Calculated properties

We ran harmonic transition-state theory on r2SCAN+rVV10//rev-vdW-DF2 on CH3OH* → CH3O* + H* on Ir(111) already carrying 2.9 × 10¹⁴ PF3/cm² (slab area 1.03 × 10⁻¹⁴ cm² per cell) (remark: the same calculation in rev-vdW-DF2 missed its lab check on clean surfaces' barriers) and found that its log10 of the forward rate constant in s⁻¹ at 200 °C is 5.6, its log10 of the forward rate constant in s⁻¹ at 300 °C is 6.7, its log10 of the forward rate constant in s⁻¹ at 400 °C is 7.5 and its common logarithm of the rate constant of the back reaction in s⁻¹ per site, at 300 °C and unit coverages is 7.6. When the reaction O-H* + Si(NCO)4 → O-Si(NCO)3* + HNCO (first ligand exchange) on hydroxylated α-Al2O3(0001), with 15.3 bridging OH per nm² (1.37 nm² cell) is calculated with HSE06-D3(BJ)//r2SCAN+rVV10 (remark: r2SCAN+rVV10 missed its lab check on barriers), the activation energy from the adsorbed state is 0.77 eV, the energy of the activated complex with the isolated reactants taken as zero is -0.27 eV, the reverse activation energy relative to the adsorbed products is 1.16 eV and the overall barrier Eb (biggest climb from any state to a downstream state, up to and including desorption) is 0.77 eV.